Task: estimate the r²SCAN-D4//ωB97X-D3(BJ) result for the gas-phase dissociative electron attachment e⁻ + MoO(acac)2 → Mo(acac)2⁻ (rearranged) + O (acac: acetylacetonato) (remark: not checked against measurements; a ground state's spin is unsure).
Answer: thermochemical threshold at 0 K 5.21 eV